First-principles data

white tin (Sn), +0.8% (100) biaxial strain by GGA-PBEsol -> lowest zone-centre optic mode frequency (negative when imaginary) 44.11 cm-1